First-principles data

Crystal	Symmetry	System	Method	Remark	Result
Ga3Mn2	P-3m1	double counting: fixed, bands: r2scan, kelvin: 600	r2SCAN+DMFT at 600 K with a fixed double counting	-	relative resistivity variation (assumed scattering rate 1/τ → 0.1/τ) 1 %; DMFT-calculated S²/ρ in the PM phase at 600 K 0.0 μW/(cm K²); κe(600 K) from paramagnetic DMFT 7.8 W m-1 K-1
CdBaAsF	P4/nmm	(102) facet	r2SCAN+rVV10	-	surface formation energy 0.6 J/m²
Cu2CoSiO5	C2/m	-	HSE06, on the structure from r2SCAN+U	-	high-frequency dielectric constant 3.55
LaYO4	Cm	-	r2SCAN, from the elastic constants	-	longitudinal sound velocity vl (polycrystalline average) 6.17 km s⁻¹; transverse elastic wave velocity vt of the polycrystalline material 3.17 km s⁻¹; Debye temperature (TD) derived from the elastic tensor 434 K
VMgO3	P-1	-	r2SCAN+U with the gap of HSE06, with independent particles	-	k (film, λ = 193 nm) 0.92; Re(ñ) of the film at 193 nm 2.20
TbSF	P4/nmm	-	r²SCAN	-	r2SCAN phonon thermal conductivity in the a direction at room temperature from Boltzmann transport theory 5.65 W m-1 K-1; b-axis κl at room temperature obtained by solving the BTE with the r²SCAN functional 5.65 W m-1 K-1; lattice contribution to the c-axis thermal conductivity at room temperature from Boltzmann transport theory at the r2SCAN level 4.57 W m-1 K-1; κ-weighted median phonon MFP (r2SCAN, BTE, 300 K) 23.2 nm; isotope-pure κph at room temperature, averaged over directions (BTE, r2SCAN) 5.30 W m-1 K-1; proportion of heat-carrying phonon scattering due to four-phonon interactions in an r2SCAN BTE calculation at room temperature 5.6 %
distorted infinite-layer FeCaO2	-	-	Boltzmann equation in the hybrid HSE06	-	relative coherence contribution to the lattice thermal conductivity at room temperature (BTE, HSE06) 5.28 %; average fractional linewidth Γ/ω at room temperature from the HSE06 phonon BTE 2.70 %
zincblende Sn0.5Ge0.5	-	-	r²SCAN	-	magnetization M 0.0 μB/atom
Si2BP	I-42d	-	AMSET (on r2SCAN's bands)	-	μe in the photodiode 1283.3 cm2/V·s; photodiode hole mobility μh 1427.8 cm2/V·s
RuP4	C2221	temperature: 300	HSE06	-	lattice thermal cond. κ_latt ∥ c (T = 300 K, HSE06, Boltzmann eq.) 30.84 W m-1 K-1
ZnY2S	Cmcm	-	r²SCAN	-	average volume per atom 22 Å3/atom
PdMnSb6	C2/m	-	r²SCAN	-	largest atomic magnetic moment 3.55 μB; magnetization 0.00 T; absolute value of the spin polarization at EF 0.00 %; min(E_non-FM) − EFM -101 meV per magnetic atom
PdTa	P4/nmm	-	r²SCAN	-	average volume per atom 16 Å3/atom
AlMoZr	Amm2	-	r²SCAN	-	E_f -0.4 eV atom⁻¹
Sc2SbO	Pmmn	-	linear response in PBEsol	relaxed again into space group P4/nmm	electron-phonon interaction constant λ 0.36
PtSr2N2	I4/mmm	-	r²SCAN	-	average volume per atom 19 Å3/atom